Computed values

We ran r2SCAN+D3(BJ)-ATM on an Au dopant on a Cu site (site 5 of 5) in AgCu7 in P2/m (1 in every 28 substituted) (remark: doubtful: it includes the strain energy of another functional's geometry) and found that its substitution energy is -0.10 eV.
We ran PBEsol on a Ca dopant on a La site in La2Ir4GaSi3 in C222 (1 in every 6 substituted) and found that its density of states N(E) averaged over approximately EF ± 0.4 eV is 0.521 states/eV per atom.